## Ga₂Cr₃O₈ (#2)
r²SCAN+U results
calculated band gap: 0.25 eV